Simulation summary

TaNbO5 (space group Amm2)
functional: LDA
remark: doubtful: the cell and its end members may not have kept one structure
mixing enthalpy with respect to Cmmm Ta₂O₅ and Cmmm Nb₂O₅: -0.553 meV/atom

monoclinic Ta₃NbO₁₀ (space group #8)
functional: r²SCAN
mixing enthalpy with respect to Cmmm Ta₂O₅ and Cmmm Nb₂O₅: -0.190 meV/atom